| Compound | System | Theory | Remark | Result |
|---|---|---|---|---|
| the aqueous equilibrium [TeF3(OH)(H2O)] + HF ⇌ [TeF4(H2O)] + H2O | - | ωB97M-V/SMD//B3LYP-D4 with 12 explicit outer waters | not checked against measurements, and ωB97M-V/SMD's mean absolute error on binding constants is 2.5 log units | log10 of the equilibrium constant at 25 °C -0.6; standard Gibbs energy of reaction at 25 °C 3.7 kJ/mol |
| association equilibrium [WO4]²⁻ + C6H5NO2 ⇄ [WO3(C6H4NO2)(OH)]²⁻ in aqueous medium | ligand, in any protonation state: picolinate | r2SCAN-D4/SMD//B3LYP-D4 with no outer waters | not checked against measurements, and ωB97M-V/SMD's mean absolute error on binding constants is 9.3 log units | log10 of the equilibrium constant at 25 °C 1.1 |
| aqueous ligand exchange reaction [Hf(C2O4)(OH)4]²⁻ + C2H2O4 → [Hf(C2O4)2(OH)2(H2O)]²⁻ + H2O | ligand, in any protonation state: oxalate | ωB97M-V/SMD//B3LYP-D4 with 12 explicit outer waters | not checked against measurements, and ωB97M-V/SMD's mean absolute error on binding constants is 2.5 log units | log10 of the equilibrium constant at 25 °C 18.1; standard Gibbs energy of reaction at 25 °C -103.6 kJ/mol |
| [WO(OH)3(H2O)2](aq) + C2H2O4 ⇌ [WO(C2O4)(OH)(H2O)2](aq) + 2 H2O | ligand, in any protonation state: oxalate | PBE0-D3(BJ)/SMD//B3LYP-D4 with 12 explicit outer waters | not checked against measurements, and ωB97M-V/SMD's mean absolute error on binding constants is 2.5 log units | log10 of the equilibrium constant at 25 °C 7.0 |
| aqueous equilibrium [WO3(H2SiO4)]²⁻ + H4SiO4 + H2O ⇌ [WO2(H2SiO4)(H3SiO4)(OH)(H2O)]²⁻ | ligand, in any protonation state: silicate | ωB97M-V/C-PCM//B3LYP-D4 with no outer waters | not checked against measurements, and ωB97M-V/SMD's mean absolute error on binding constants is 9.3 log units | log10 of the equilibrium constant at 25 °C 5.1 |
| [Pt(OH)4(H2O)2](aq) + C2H7NO ⇌ [Pt(C2H6NO)(OH)3(H2O)](aq) + 2 H2O | ligand, in any protonation state: ethanolamine | LC-ωPBE-D3(BJ)/SMD//B3LYP-D4 with no outer waters | not checked against measurements, and ωB97M-V/SMD's mean absolute error on binding constants is 9.3 log units | log10 of the equilibrium constant at 25 °C 17.8 |
| [Zr(OH)4(H2O)2](aq) + C7H6O3(aq) = [Zr(C7H5O3)(OH)3(H2O)2](aq) + H2O | ligand, in any protonation state: salicylate | PBE0-D3(BJ)/SMD//B3LYP-D4 with 12 explicit outer waters | not checked against measurements, and ωB97M-V/SMD's mean absolute error on binding constants is 2.5 log units | log10 of the equilibrium constant at 25 °C 5.8 |
| aqueous-phase conversion of [TiO(OH)4]²⁻ to [TiO(C3H4O3)(OH)2]²⁻ with uptake of one C3H6O3 and release of 2 H2O | ligand, in any protonation state: L-lactate | r2SCAN-D4/SMD//B3LYP-D4 with no outer waters | not checked against measurements, and ωB97M-V/SMD's mean absolute error on binding constants is 9.3 log units | log10 of the equilibrium constant at 25 °C 15.6 |
| the aqueous equilibrium [Hf(OH)4(H2O)2] + C4H6O5 ⇌ [Hf(C4H3O5)(OH)(H2O)3] + 2 H2O | ligand, in any protonation state: L-malate | r2SCAN-D4/SMD//B3LYP-D4 with no outer waters | not checked against measurements, and ωB97M-V/SMD's mean absolute error on binding constants is 9.3 log units | log10 of the equilibrium constant at 25 °C 8.9 |
| the aqueous equilibrium [Mo(OH)4(H2O)2] + C6H6O2 ⇌ [Mo(C6H4O2)(OH)2(H2O)2] + 2 H2O | ligand, in any protonation state: catecholate | PBE0-D3(BJ)/SMD//B3LYP-D4 with no outer waters | not checked against measurements, and ωB97M-V/SMD's mean absolute error on binding constants is 9.3 log units | log10 of the equilibrium constant at 25 °C 8.9 |
| reaction [Pt(OH)4(H2O)2] + HSO4⁻ + H⁺ ⇌ [Pt(SO4)(OH)2(H2O)3] + H2O in aqueous solution | ligand, in any protonation state: sulfate | PBE0-D3(BJ)/SMD//B3LYP-D4 with no outer waters and a literature proton hydration energy | not checked against measurements, and ωB97M-V/SMD's mean absolute error on binding constants is 9.3 log units | log10 of the equilibrium constant at 25 °C 7.8 |
| uptake of one C2H2O4 by aqueous [TeO(C2O4)(OH)3]⁻ to form [TeO(C2HO4)2(OH)3]⁻ | ligand, in any protonation state: oxalate | ωB97M-V/SMD//B3LYP-D4 with 12 explicit outer waters | not checked against measurements, and ωB97M-V/SMD's mean absolute error on binding constants is 2.5 log units | log10 of the equilibrium constant at 25 °C -6.0; standard Gibbs energy of reaction at 25 °C 34.4 kJ/mol |
| aqueous-phase conversion of [TiO(OH)4]²⁻ to [TiO(C2H3NO2)(OH)2]²⁻ with uptake of one C2H5NO2 and release of 2 H2O | ligand, in any protonation state: acetohydroxamate | ωB97M-V/C-PCM//B3LYP-D4 with no outer waters | not checked against measurements, and ωB97M-V/SMD's mean absolute error on binding constants is 9.3 log units | log10 of the equilibrium constant at 25 °C 10.6 |
| [WO2(OH)2(H2O)2](aq) + C7H6O3 ⇌ [WO(C7H4O3)(OH)2(H2O)](aq) + 2 H2O | ligand, in any protonation state: salicylate | DLPNO-CCSD(T)/CBS//B3LYP-D4 plus ωB97M-V/SMD solvation with no outer waters | not checked against measurements, and ωB97M-V/SMD's mean absolute error on binding constants is 9.3 log units | log10 of the equilibrium constant at 25 °C -0.8 |
| [Hf(OH)4(H2O)2](aq) + C6H15NO3 ⇌ [Hf(C6H12NO3)(OH)(H2O)2](aq) + 3 H2O | ligand, in any protonation state: triethanolamine | r2SCAN-D4/SMD//B3LYP-D4 with 12 explicit outer waters | not checked against measurements, and ωB97M-V/SMD's mean absolute error on binding constants is 2.5 log units | log10 of the equilibrium constant at 25 °C 7.7 |
| aqueous ligand exchange reaction [Ti(PO4)(OH)3(H2O)]²⁻ + H3PO4 → [Ti(HPO4)2(OH)2(H2O)]²⁻ + H2O | ligand, in any protonation state: phosphate | r2SCAN-D4/SMD//B3LYP-D4 with no outer waters | not checked against measurements, and ωB97M-V/SMD's mean absolute error on binding constants is 9.3 log units | log10 of the equilibrium constant at 25 °C 13.6 |
| solution-phase equilibrium C7H6O3 + [TiO(H2O)5]²⁺ ⇌ [Ti(C7H5O3)(OH)(H2O)3]²⁺ + 2 H2O (solvent: water) | ligand, in any protonation state: salicylate | ωB97M-V/C-PCM//B3LYP-D4 with no outer waters | not checked against measurements, and ωB97M-V/SMD's mean absolute error on binding constants is 9.3 log units | log10 of the equilibrium constant at 25 °C 0.2 |
| uptake of one C2H4O2 by aqueous [AsO2(C2H3O2)(OH)]⁻ to form [AsO(C2H3O2)2(OH)2]⁻ | ligand, in any protonation state: acetate | ωB97M-V/SMD//B3LYP-D4 with 12 explicit outer waters plus a DLPNO-CCSD(T) correction found without them | not checked against measurements, and ωB97M-V/SMD's mean absolute error on binding constants is 2.5 log units; a species may have a lower form | log10 of the equilibrium constant at 25 °C -7.0 |
| aqueous-phase conversion of [WO3(C6H4O2)(H2O)]²⁻ to [WO2(C6H4O2)2]²⁻ with uptake of one C6H6O2 and release of 2 H2O | ligand, in any protonation state: catecholate | r2SCAN-D4/SMD//B3LYP-D4 with no outer waters | not checked against measurements, and ωB97M-V/SMD's mean absolute error on binding constants is 9.3 log units | log10 of the equilibrium constant at 25 °C 8.3 |
| equilibrium in water between reactants [TaO(C2H4NO2)(OH)3]⁻ + C2H5NO2 and products [TaO(C2H4NO2)2(OH)2]⁻ + H2O | ligand, in any protonation state: glycinate | ωB97M-V/SMD//B3LYP-D4 with 12 explicit outer waters plus a DLPNO-CCSD(T) correction found without them | not checked against measurements, and ωB97M-V/SMD's mean absolute error on binding constants is 2.5 log units | log10 of the equilibrium constant at 25 °C 1.8 |
| [Ru(OH)4(H2O)2](aq) + H3PO4(aq) = [Ru(H2PO4)(OH)3(H2O)2](aq) + H2O | ligand, in any protonation state: phosphate | r2SCAN-D4/SMD//B3LYP-D4 with 12 explicit outer waters | not checked against measurements, and ωB97M-V/SMD's mean absolute error on binding constants is 2.5 log units | log10 of the equilibrium constant at 25 °C -1.4 |
| aqueous-phase substitution reaction [VO2(C2H4O2)(H2O)3]⁺ + C2H4O2 → [VO2(C2H4O2)2(H2O)2]⁺ + H2O | ligand, in any protonation state: acetate | LC-ωPBE-D3(BJ)/SMD//B3LYP-D4 with no outer waters | not checked against measurements, and ωB97M-V/SMD's mean absolute error on binding constants is 9.3 log units | log10 of the equilibrium constant at 25 °C -2.2 |
| [WO(OH)3(H2O)2](aq) + C6H6O2 ⇌ [WO(C6H4O2)(OH)(H2O)2](aq) + 2 H2O | ligand, in any protonation state: catecholate | ωB97M-V/C-PCM//B3LYP-D4 with no outer waters | not checked against measurements, and ωB97M-V/SMD's mean absolute error on binding constants is 9.3 log units | log10 of the equilibrium constant at 25 °C 5.5 |
| the aqueous equilibrium [Sb(OH)6]⁻ + H4SiO4 ⇌ [Sb(H3SiO4)(OH)5]⁻ + H2O | ligand, in any protonation state: silicate | ωB97M-V/SMD//B3LYP-D4 with 12 explicit outer waters plus a DLPNO-CCSD(T) correction found without them | not checked against measurements, and ωB97M-V/SMD's mean absolute error on binding constants is 2.5 log units | log10 of the equilibrium constant at 25 °C 2.2 |